Calculated properties

transition-state theory on optB88-vdW//r2SCAN+rVV10 gives dichlorobis(cyclopentadienyl)hafnium adsorbed on a full inhibitor layer of acetic acid (bound by AcOH + NH2* → C2H3O2* + NH3; 4.3 per nm²), less one molecule per cell, on amorphous Si₃N₄ with 4.3×10¹⁴ cm⁻² NH₂ and 4.3×10¹⁴ cm⁻² NH (A = 1.16 nm² per cell) (remark: not checked against measurements; one patch of a glass that a learned potential made; the slab has a lower form; with estimated vibrations) an activation energy of non-dissociative desorption at 250 °C (Arrhenius) of 1.14 eV, a log10 of the rate coefficient for molecular desorption in s⁻¹ at 150 °C of 4.1, a log10 of the rate coefficient for molecular desorption in s⁻¹ at 250 °C of 6.7 and a log10 of the rate coefficient for molecular desorption in s⁻¹ at 350 °C of 8.4.

transition-state theory on optB88-vdW//r2SCAN+rVV10 gives tetrakis(tert-butoxo)hafnium adsorbed on a full inhibitor layer of acetic acid (bound by AcOH + OH* → C2H3O2* + H2O; 3.4 per nm²), less one molecule per cell, on amorphous SiO₂ with 4.1 OH/nm² (A = 1.45 nm² per cell) (remark: not checked against measurements; one patch of a glass that a learned potential made; the slab has a lower form; with estimated vibrations) an activation energy of non-dissociative desorption at 250 °C (Arrhenius) of 1.42 eV, a log10 of the rate coefficient for molecular desorption in s⁻¹ at 150 °C of 6.3, a log10 of the rate coefficient for molecular desorption in s⁻¹ at 250 °C of 9.6 and a log10 of the rate coefficient for molecular desorption in s⁻¹ at 350 °C of 11.8.